DFT results

HSE06+D3(BJ) gives NbSn2Te2S2Se2 (Cm) (remark: doubtful: it includes the strain energy of another functional's geometry) an energy relative to the composition-weighted average of NbSn2S4Se2 and NbSn2Te4Se2 in their C2/m forms of 7.649 meV atom⁻¹.